Simulation summary

## copper (Fm-3m), in tension along [111], other stresses relaxed
DFT (r2SCAN) results
remark: past the first instability in r2SCAN
minimum Cu–Cu distance at maximum stress among atoms that are neighbors in the unstrained crystal: 2.45 Å
longest Cu–Cu bond length at peak stress (bonds as defined in the unstrained crystal): 2.90 Å

## reaction C2* → 2 C* on Si-terminated tetragonal WSi2(112)
r2SCAN+rVV10//rev-vdW-DF2 results
remark: the same calculation in rev-vdW-DF2 missed its lab check; the surface itself rearranges
intrinsic activation energy of the surface step, from the adsorbed reactant: 1.99 eV

## bare Rh(111) surface, C atom (bonded to O and Co; one of 2 alike) of intact adsorbed dicobalt hexacarbonyl tert-butylacetylene, coverage 1.01 per nm²
r2SCAN+rVV10 results
remark: at best metastable, as a reacted form is lower
internuclear distance of the carbon-oxygen bond: 1.14 Å
internuclear distance of the carbon-cobalt bond: 1.74 Å
height relative to the topmost heavy atom of the surface before adsorption: 3.3 Å

## gas-phase reaction S(OH) → S + OH
ωB97M-V//PBE0-D3(BJ) results
remark: not checked against measurements
BDE at 298 K: 328.9 kJ mol⁻¹
Gibbs free energy of reaction at 298 K and 1 bar: 296 kJ mol⁻¹
Gibbs free energy of reaction at 500 K and 1 bar: 272 kJ mol⁻¹
Gibbs free energy of reaction at 700 K and 1 bar: 248 kJ mol⁻¹

## cyclic adsorbate cyclo[C(CHC)CHCHCHCH] on a Mo(110) slab
r2SCAN+rVV10//rev-vdW-DF2 results
remark: the same calculation in rev-vdW-DF2 missed its lab check
energy of formation from CH4(g) and H2(g): 6.03 eV

## Br transfer from adsorbed Al(N(CH3)2)Br to the Al-terminated γ-TiAl(110) surface leaving adsorbed Al(N(CH3)2)
rev-vdW-DF2 results
remark: this method puts whole depositions too far uphill
surface reaction energy ΔE, each adsorbate in its own cell: 0.77 eV

## reaction Ti(C6H6)* → Ti(cyclo[CCHCHCHCHCH])* + H* on Si-terminated TiSi(210) (axes b < c < a)
harmonic transition-state theory on r2SCAN+rVV10//rev-vdW-DF2 results
remark: the same calculation in rev-vdW-DF2 missed its lab check on barriers; the barrier may be too low, as DFT didn't follow the whole path
log10 of the forward rate constant in s⁻¹ at 200 °C: 1.9
log10 of the forward rate constant in s⁻¹ at 300 °C: 3.8
log10 of the forward rate constant in s⁻¹ at 400 °C: 5.1
log10 of the reverse reaction rate per site in s⁻¹ at unit coverages and 300 °C: 2.8

## gaseous trimethylaluminium dimer (Al2Me6), C atom (bonded to 3 H and Al; one of 4 alike), isolated molecule
r2SCAN on r2SCAN+rVV10 geometries results
C Bader charge (ground state): -0.63 e
atoms-in-molecules (AIM) charge on C with the core vacancy present and its charge counted: -1.33 e

## 10-cation-layer free-standing (11-20) slab of hexagonal wurtzite ZnO (P63mc), with 3 H2O taken up on each face per 29 Å² cell
r2SCAN+rVV10 results
remark: not checked against measurements; some molecules are loosely bound and turn easily; sensitive to the arrangement of H
magnitude of the vacuum-level step across the film: 0.01 eV
ΔIP vs. bare film (bulk VBM reference, mean of both surfaces): -0.86 eV

## aqueous equilibrium [Ti(H2O)7]⁴⁺ ⇌ [Ti(OH)(H2O)5]³⁺ + H2O + H⁺
PBE0-D3(BJ)/SMD//B3LYP-D4 with no outer waters and a literature proton hydration energy results
remark: the same calculation in ωB97M-V/SMD missed its lab check; the method's mean absolute error on like measurements is 4.1 log units
−log₁₀ Ka (T = 25 °C): -23.8

## 4-layer WSe2 with AbA CaC AcA CaC stacking, sites lettered from the bottom, anions in capitals
HSE06 on r2SCAN+rVV10 geometries results
remark: not checked against measurements
layer-projected weight of the conduction band minimum (CBM) on layer 1 from the bottom: 8 %
layer-projected weight of the conduction band minimum (CBM) on layer 2 from the bottom: 33 %
layer-projected weight of the conduction band minimum (CBM) on layer 3 from the bottom: 41 %
layer-projected weight of the conduction band minimum (CBM) on layer 4 from the bottom: 18 %

## aqueous cleavage of the Si-Si bond of Si(SiH3)(PH2)(OH)-SiH3 (a cluster model of silicon with phosphorus) by F⁻, 3 further explicit waters, etchant at 1 mol/L, associative path
DLPNO-CCSD(T)/CBS//B3LYP-D4 plus ωB97M-V/SMD solvation results
remark: this method missed its lab check; the change with temperature is unreliable
base-10 logarithm of the per-bond Eyring rate in s⁻¹ at 80 °C and an etchant concentration of 1 mol L⁻¹: 0.7

## a-HfO2 on a-In3GaZn2O8, In atom (bonded to 6 O at 2.16 to 2.29 Å; 1.8 Å into the amorphous In3GaZn2O8 from the interface) in a stack
r2SCAN ΔSCF on HSE06 geometries results
remark: atoms' shifts narrowly missed their lab check; one small model of the interface
In 3d XPS peak shift towards higher binding energy from the average position inside the amorphous In3GaZn2O8: 0.30 eV

## gas-phase abstraction pathway from Zn(C2H5)2 + H to Zn(CH3CH)(C2H5) + H2
ωB97X-D3(BJ) results
change in entropy from reactants to products at 298 K and 1 bar: 32.9 J/(mol K)
ZPE correction to ΔH_rxn: -8.5 kJ mol⁻¹

## (20-23) twin boundary in MoP of WC structure type
DFT (PBEsol) results
remark: not checked against measurements
W_sep: 4.01 J/m²

## oxygen interstitial (O_i) in a-In-Ga-Zn-O with In:Ga:Zn = 2:3:1, at a site where it rests at charge 0 as a peroxide ion, with O bonded to Ga at 1.93 Å, In at 2.18 Å, In at 2.41 Å, and O bonded to Ga at 2.04 Å, Ga at 2.25 Å
HSE06 (relaxed in HSE06) results
remark: a learned potential made the glass; not checked against measurements, and a related check on crystals missed; one site in one model
effective two-electron correlation energy (U_eff): -0.55 eV